Formula; Space group; System; Theory; Remark; Result
orthorhombic In3Ti5; #65; -; HSE06; -; N(E) within ~0.2 eV of EF 0.742 states/eV per atom
rhombohedral cadmium germanium nitride; #160; -; vdW-DF2; -; cell volume per atom 15.3 Å³ per atom
cubic CsRbS; #216; -; PBEsol; doubtful; orientationally averaged effective hole mass (harmonic average) 2.136 m_e
CaF2-type platinum dialuminide; -; uniaxial strain ε = -3.6% along [001]; LDA; without LO-TO splitting; highest optical phonon frequency at Γ 339 1/cm
CuPt-ordered AlAs2Ga; #160; +1.5% equibiaxial strain in (0001); PBEsol; -; "E(ε) − E(0) 4.666 meV per atom; average in-plane stress (tensile positive) 2.263 GPa"
tetragonal SiY2; #140; -; MACE-MPA-0 (machine-learned potential); -; "G_VRH 36.47 GPa; VRH Young's modulus 90.29 GPa; C11 108.8 GPa; C12 37.53 GPa; C13 39.90 GPa; C33 72.67 GPa"
monoclinic La3Rh4Y; #8; -; PBEsol; -; compression modulus 90 GPa
tetragonal BeS2Zn; #115; -1.5% equibiaxial strain in (001); rSCAN; -; cell volume per atom 16.5 Å³ per atom
monoclinic CoCrMn2Ta2; #12; -; r2SCAN; doubtful: the cells may be in different spin or electronic states, so their differences needn't come from the stated change; "highest Gamma-point phonon wavenumber of the calculated cell 342.9 1/cm; mixing enthalpy with respect to R-3m Ta2CrMn3 and R-3m Ta2CrCo3 74.78 meV per atom"
tetragonal Mg2Ni3Sc; #123; -; HSE06; -; cell volume per atom 14.5 Å³ per atom
tetragonal BrCs2IO8; #119; ε_biax = +1.5% in the (001) plane, all other strains zero; HSE06; -; computed band gap 4.64 eV
monoclinic ClGeN3; #11; lattice parameters set to PbN3Cl values; HSE06; -; computed band gap 2.75 eV
orthorhombic cobalt monoboride; #62; -1.5% equibiaxial strain in (010); MACE-MPA-0 (machine-learned potential); without LO-TO splitting; highest optical phonon frequency at Γ 657 1/cm
tetragonal SeSn4Te3; #123; -; PBEsol; -; cell volume per atom 30.0 Å³ per atom
trigonal InLuMg2Y2; #164; -1.5% equibiaxial strain in (0001); r2SCAN; -; "N(E) within ~0.2 eV of EF 0.710 states/eV per atom; E(ε) − E(0) 5.330 meV per atom; average in-plane stress (tensile positive) -2.241 GPa"
CaAl2Te4; Cccm; -; PET-OMat-S (machine-learned potential); -; "G_VRH 10.69 GPa; VRH Young's modulus 28.03 GPa; Hill-averaged Poisson ratio 0.311; polycrystalline longitudinal sound velocity 2.974 km/s; isotropic aggregate VS 1.557 km/s; Debye characteristic temperature from elastic data 162.5 K"